First-principles data

compound  space group  system  theory  result
K2NiF4-type Sr2CrO4  -  -  r2SCAN  formation enthalpy -2.81 eV/atom
orthorhombic Zr3NbC4  Cmmm  neutral H_i center, 32-atom supercell  r2SCAN  maximum host-atom displacement 0.089 Å